r2SCAN meta-GGA run on VCo [P4/nmm] finished: atomic volume = 12.0 A^3/atom
HSEsol run on intermetallic Co₃AuSn₆ [No. 166] finished: atomic volume = 18.5 A^3/atom
r2SCAN+rVV10 run on intermetallic Mg₄Ta₂Pd₃Pt₃ [No. 123] finished: atomic volume = 15.6 A^3/atom
DFT-LDA run on K₂BaIrO₄ (potassium barium iridium oxide) [No. 119], +2% (001) biaxial strain finished: calculated E_g = 0.20 eV
SevenNet-l3i5+D3(BJ) (machine-learned potential) run on SrAl₂ZrO₆ (strontium aluminum zirconium oxide) [No. 155] finished: lowest ω_opt(Γ) (< 0 if imaginary) = -212.0 cm^-1
LAK run on C1 N1 Nb1 W1 [No. 6], -1% (001) biaxial strain finished: calculated E_g = 0.00 eV
PET-MAD-S 1.6 (machine-learned potential) run on Ba₄Ta₂O₉ (barium tantalum oxide) [No. 176], uniaxially strained by +1.2% along [11̄00] finished: E(ε) − E(0) = 0.771 meV atom⁻¹, uniaxial stress (tension positive) = 1.137 GPa
HSE06 hybrid DFT run on Mg2 P1 Sb3 [No. 36] finished: E_form = -0.08 eV per atom
DFT (PBEsol) run on Ba₂Ag₄InSi₃ (barium silver indium silicide) [No. 115] finished: bulk modulus = 70 GPa
DFT (PBEsol) run on intermetallic Zr₃Ir₂Cu [No. 65], uniaxially strained by -4.5% along [001] finished: electronic density of states near the Fermi level (within about 0.2 eV) = 0.727 states/eV per atom, uniaxial stress (tension positive) = -1.146 GPa
PBEsol+SOC run on intermetallic USn [No. 123] finished: magnetic moment = 0.90 μ_B/atom
DFT-LDA run on Cs2CdTiO4 [I-4] finished: atomic volume = 19.0 A^3/atom
DFT (PBEsol) run on HfNiGe (hafnium nickel germanide) [No. 189] finished: atomic volume = 14.9 A^3/atom
r2SCAN meta-GGA run on intermetallic PtCo₄Ni₃ [No. 25] (remark: without LO-TO splitting) finished: maximum zone-center phonon frequency (no LO-TO splitting) = 266 cm^-1
HSE06 hybrid DFT run on LaRuOsSi2 [I-4m2] finished: E_form = -0.93 eV per atom
r2SCAN+SOC run on HfTiCo₂B₆ (hafnium titanium cobalt boride) [No. 12] finished: electronic density of states near the Fermi level (within about 0.4 eV) = 0.231 states/eV per atom